triclinic KZnB3O6 (P-1, no. 2), neutral V_O defect (site 6 of 6), 44-site supercell, all Δμ = 0 relative to the elemental phases by r2SCAN+D4 => formation enthalpy 6.2 eV